Computed values

CuInCl4 in I-4, #82 / r2SCAN+rVV10 / electron DOS effective mass 0.48 m₀ / CB effective density of states at room temperature 8.3e+18 per cm³ / energy difference between the first and second conduction bands 2.82 eV / hole effective mass m_p* 17 m₀ / m*_DOS,h 24 m₀ / N_V (300 K) 2.9e+21 per cm³
Nb5Mo4Ir in P4/mmm, #123 / DFT-r2SCAN / bulk modulus B 233 GPa